When an O atom (of a hydroxyl; neighbours Ga at 2.02 Å (which has 5 O), Zn at 2.07 Å (5 O), In at 2.23 Å (5 O); H at 0.974 Å; 0.97 Å from the defect) at interstitial H (charge +1; as a hydroxyl; nearest metals Zn at 2.6 Å, Ga at 2.7 Å, In at 2.7 Å, Zn at 2.7 Å and Zn at 2.8 Å) in a-InGaZnO4 (cooling rate 270 K/ps) (spectral broadening 1 eV, measured ZnO peak used as the energy calibration standard) is calculated with r2SCAN with half a core hole (remark: such values missed their lab check; a learned potential made the glass), the onset energy of the oxygen K-edge NEXAFS spectrum at the 0.25 Mb level is 533.91 eV, the absorption-weighted mean photon energy ⟨E⟩ at the O K edge from 528 to 548 eV is 540.41 eV, the O K-edge XAS peak position (1st of 2 peaks) is 540.2 eV and the energy of the 2nd of 2 peaks in the O K-edge XANES is 546.6 eV.